formula	space group	case	theory	remark	transition level above valence band (0/-1) [eV]	transition level below conduction band (0/-1) [eV]
β-silicon nitride	#176	Nb-on-Si substitution (NbSi), net spin 1 μB at charge 0 and 2 μB at charge -1	DD-r2SCAN	-	4.39	2.56
quartz (silica)	#154	Zr-on-Si substitution (ZrSi), net spin 0 μB at charge 0 and 1 μB at charge -1	DD-r2SCAN	the same atoms are lower as another defect	9.20	1.38